First-principles data

DFT-HSE06 gives nitrogen vacancy (V_N) in the vicinity of the SiO2/GaN(1-100) interface (distance from interface 1 into GaN = 1.7 Å, 4 bonds to Ga) (remark: one site in one model; one charge is only metastable; this method missed its lab check; includes rebonding) a vertical level above valence band of GaN (charge -3 to -2) of 3.72 eV, a relaxation energy after the vertical transition (charge -3 to -2) of 0.78 eV and a mass-weighted displacement ΔQ between the charge states (-2/-3) of 4.0 amu^½ Å.
DFT-HSE06 predicts that an O vacancy near the interface of Al2SiO5 on GaN(0001) (4.0 Å into the amorphous Al2SiO5 from interface 1, the Ga face, (0001), of GaN against Al2SiO5, at a site bonded to 2 Al + 1 Si) (remark: one site in one model; a metastable level; a nearby site is lower; a lower state of another sort isn't counted; includes a wider rearrangement of the stack; this method missed its lab check; includes rebonding) has a vertical level above valence band of GaN (charge 0 to +1) of 0.22 eV, a relaxation energy after the vertical transition (charge 0 to +1) of 1.92 eV and a mass-weighted displacement ΔQ between the charge states (+1/0) of 16.2 amu^½ Å.